Compound  Case  Functional  Remark  Result
a-SiO2 (4.1 OH/nm²)  dicobalt hexacarbonyl tert-butylacetylene adsorbed on a full inhibitor layer of (dimethylamino)trimethylsilane (bound by SiMe3(NMe2) + H* → SiC3H9* + C2H7N; 2.8 per nm²), less one molecule per cell,, 1.45 nm² cell, gas at 10 Pa  transition-state theory on optB88-vdW//r2SCAN+rVV10  not checked against measurements; one patch of a glass that a learned potential made; the slab has a lower form; with estimated vibrations  lg θ_eq for molecular adsorption at 250 °C, with no reactions considered -4.5
clean Ru(0001) surface  reaction TiBr4 → TiBr3* + Br* at a full inhibitor layer of (dimethylamino)trimethylsilane (bound by SiMe3(NMe2) → SiC5H14N* + ½ H2; 1.9 per nm²), 1.57 nm² cell  optB88-vdW//r2SCAN+rVV10  not checked against measurements; the inhibitors move aside, over an unknown barrier; the top may be a constrained point on the way into the layer  transition-state energy referenced to the reactants at infinite separation -0.54 eV; shift of the transition-state energy by the inhibitor, inhibited less uninhibited surface, each at its best site 3.06 eV
a-HfO2 (6.7 OH/nm²)  Hf(NO3)4 adsorbed on a full inhibitor layer of butanethiol (bound by BuSH + OH* → C4H9S* + H2O; 3.3 per nm²), less one molecule per cell,, 1.19 nm² cell  optB88-vdW//r2SCAN+rVV10  not checked against measurements; one patch of a glass that a learned potential made  non-dissociative adsorption energy (negative if bound) -1.79 eV
clean TiN(100) surface  reaction [C4H9S]* + InMe3 → Me* + [C4H9S]InMe2 (InMe3 = trimethylindium) at a full inhibitor layer of butanethiol (bound by BuSH → C4H9S* + ½ H2; 5.6 per nm²), 1.78 nm² cell  optB88-vdW//r2SCAN+rVV10  not checked against measurements; in the adsorbed product the ligand only bridges to the surface; other bonds change too; the reference layer relaxed to a lower form  energy change of reaction from isolated reactants to adsorbed products 1.14 eV
amorphous MoO3 with 4.1 OH/nm² (model of the native oxide on Mo)  reaction Ru(EtCp)2 → C14H17Ru* + H* (by C-H scission; Ru(EtCp)2 = bis(ethylcyclopentadienyl)ruthenium) at a full inhibitor layer of butanethiol (bound by BuSH + OH* → C4H9S* + H2O; 4.1 per nm²), 1.46 nm² cell  HSE06-D3(BJ)//r2SCAN+rVV10  not checked against measurements; a higher saddle may lie on the way; a surface atom is drawn up, over an unknown barrier; from a constrained structure, not a true saddle; its electronic state is in doubt; one patch of a glass that a learned potential made  transition-state energy referenced to the reactants at infinite separation 1.27 eV; activation barrier from the adsorbed state 2.21 eV; shift of the transition-state energy by the inhibitor, inhibited less uninhibited surface, each at its best site 1.27 eV
β-Si3N4(0001) with 6.0 OH and 6.0 NH per nm², carrying the product of Mo(cht)(CO)3 → Mo(cht)(CO)2* + CO  reaction Mo(cht)(CO)2* + H2 → Mo(cht)(CO)(H2)* + CO, 1.50 nm² cell, gas at 10 Pa  transition-state theory on rev-vdW-DF2//r2SCAN+rVV10  not checked against measurements; a lower path may exist; the precursor's own reaction is doubtful; the slab has a lower form  log10 of the rate constant from the adsorbed state in s⁻¹ at 250 °C -5.1
clean Cu(111) surface  reaction [C6H5S]* + HfCl4 → Cl* + [C6H5S]HfCl3 at a full inhibitor layer of benzenethiol (bound by PhSH → C6H5S* + ½ H2; 5.4 per nm²), 1.48 nm² cell  rev-vdW-DF2//r2SCAN+rVV10  not checked against measurements; from a constrained structure, not a true saddle; the top may be a constrained point on the way into the layer  transition-state energy referenced to the reactants at infinite separation 0.93 eV
(0001) surface of wurtzite CoO bearing 5.7 bridging OH groups per square nanometre, representing cobalt native oxide  reaction C6H11* + H2O → C6H12O + H* at a full inhibitor layer of 3-hexyne (bound by hexyne + H* → C6H11*; 2.8 per nm²), 1.40 nm² cell  HSE06-D3(BJ)//r2SCAN+rVV10  r2SCAN+rVV10 missed its lab check on layers' densities and losses  energy change of reaction from isolated reactants to adsorbed products -0.01 eV; reaction energy from the separated reactants to the separated products 1.11 eV; byproduct desorption energy, E_des 1.12 eV